{"formula": "reaction Ir(EtCp)* + H* → Ir* + EtCpH* on Ir(111)", "case": "EtCpH: 1-ethylcyclopentadiene", "xc": "optB88-vdW//rev-vdW-DF2", "remark": "the same calculation in rev-vdW-DF2 missed its lab check; the path may rise further; only an estimate, as no saddle converged", "activation barrier from the separately adsorbed reactants [eV]": 1.87}
{"formula": "tetragonal HfO2 (P42/nmc)", "case": "stress-free", "xc": "LDA", "remark": "not checked against measurements", "mean optical permittivity": 5.22}
{"formula": "Si-terminated hexagonal MoSi2(10-11) covered with atomic chlorine", "case": "1.07 nm² cell", "xc": "RPBE//rev-vdW-DF2", "remark": "not checked against measurements; the surface itself rearranges; may be far too high, as forms that rebuild the surface were set aside", "mean formation energy per adsorbate (11.2 per nm², against Cl2(g)) [eV]": -1.15, "mean formation energy per adsorbate (12.2 per nm², against Cl2(g)) [eV]": -1.09, "mean formation energy per adsorbate (14.1 per nm², against Cl2(g)) [eV]": -0.82}
{"formula": "4H-SiC", "sg": "P63mc", "case": "vacancy of Si next to interstitial F, 4H polytype, charge -2, spin 1/2, on the quasi-cubic site of Si, about Cs symmetry, nucleus: Si with 4 C at 1.82 to 1.90 Å, 1.82 Å from the atom with the most spin, mean of 2 alike", "xc": "r2SCAN on HSE06 geometries", "remark": "the isotropic part lacks core polarization", "isotropic ²⁹Si hyperfine coupling a [MHz]": 30.8, "axial ²⁹Si hyperfine coupling b (A∥ = a + 2b) [MHz]": 0.50}